Simulation summary

Task: estimate the HSE06 result for KRbTe (space group No. 216).
Answer: calculated minimum direct band gap 2.894 eV

Q: What does CAM-B3LYP give for MgGeSe2 (space group P-3m1)?
A: The calculated minimum direct band gap is 3.730 eV.

Q: What does PBEsol give for TeO3 (space group R-3c) (+1.5% uniaxial strain along [0001])?
A: The calculated minimum direct band gap is 1.258 eV.

Task: estimate the r2SCAN+SOC result for MgCa2S3 (space group Immm).
Answer: calculated minimum direct band gap 3.658 eV

Task: estimate the HSE06 result for Li₂PbI₄ (space group No. 12).
Answer: calculated minimum direct band gap 3.655 eV

Q: What does HSE06 give for AgVF₆ (space group No. 12) (-1% [010] uniaxial strain)?
A: The calculated minimum direct band gap is 2.109 eV.

Task: estimate the r2SCAN+D3(BJ) result for AgAlS2 (space group P3m1) (+1% biaxial strain in the (10-10) plane, other dimensions held).
Answer: calculated minimum direct band gap 2.311 eV
In experiments on unstrained AgAlS2 (chalcopyrite, I-42d), the band gap is 3.13 eV.

Q: What does SCAN give for KHg₂InSe₄ (space group No. 23) (+4.5% [100]/[010] shear strain)?
A: The calculated minimum direct band gap is 1.792 eV.

Task: estimate the HSEsol result for CsLaTe2 (space group R-3m).
Answer: calculated minimum direct band gap 2.668 eV

Q: What does HSE06 give for SrAg₆F₈ (space group No. 148) (+3% strain along [1-100], no Poisson relaxation)?
A: The calculated minimum direct band gap is 2.489 eV.

Q: What does HSE06 give for Cu₂ZnGeS₃Te (space group No. 8)?
A: The calculated minimum direct band gap is 1.216 eV.

Task: estimate the HSE06+D3 result for AgHS (space group No. 39) (biaxially strained by +1.5% in the (100) plane, cell otherwise fixed).
Answer: calculated minimum direct band gap 3.587 eV, strain energy 0.792 meV atom⁻¹ and average in-plane stress (tensile positive) 0.533 GPa

Task: estimate the evGW@r2SCAN result for Ga2AlP2Sb (space group Cm).
Answer: calculated minimum direct band gap 1.743 eV

Q: What does r2SCAN+D3(BJ) give for Hf₂Sn₃S₁₀ (space group No. 164) (+3.6% [11-20]/[0001] shear strain)?
A: The calculated minimum direct band gap is 1.970 eV.

Q: What does vdW-DF give for Al2CO (space group R-3m) (+1% biaxial strain in the (11-20) plane)?
A: The calculated minimum direct band gap is 0.555 eV.

Task: estimate the GW (G0W0 from PBE) result for Tl₂Ga₂S₃Te (space group No. 156) (1 GPa).
Answer: calculated minimum direct band gap 0.314 eV

Task: estimate the PBE0 result for In₂NP (space group No. 156) (1.5 GPa).
Answer: calculated minimum direct band gap 0.421 eV

Q: What does N12-SX give for GaAl₃P₃Sb (space group No. 38) (at the lattice parameters of GaAl₃P₃As)?
A: The calculated minimum direct band gap is 1.055 eV.

Task: estimate the HSE06 result for In₅GaP₄Sb₂ (space group No. 21).
Answer: calculated minimum direct band gap 0.679 eV

Task: estimate the evGW0@r2SCAN result for SrB₂SiS₆ (space group No. 1) (at the lattice parameters of BaB₂SiS₆).
Answer: calculated minimum direct band gap 4.623 eV

Task: estimate the PBEsol result for MgCu₂ZrTe₄ (space group No. 121).
Answer: calculated minimum direct band gap 0.646 eV

Task: estimate the DD-RSH-CAM result for Cs₂PtF₄Cl₂ (space group No. 139).
Answer: calculated minimum direct band gap 6.076 eV

Q: What does HSE06 give for Pb₃SnSeTe₃ (space group No. 123)?
A: The calculated minimum direct band gap is 0.158 eV.

Task: estimate the AM05 result for Bi2Ti4O11 (space group C2/m) (+2% biaxial strain in the (001) plane).
Answer: calculated minimum direct band gap 2.450 eV